Computed values

GGA-PBE run on AgHg3Li12 (space group Pm-3m) finished: electronic density of states near the Fermi level (within about 0.4 eV) = 0.427 states/eV per atom
PBE+D3(BJ) run on BiSbSTe2 (space group C2/m), freestanding sheet, 2 layers finished: EA = 4.4 eV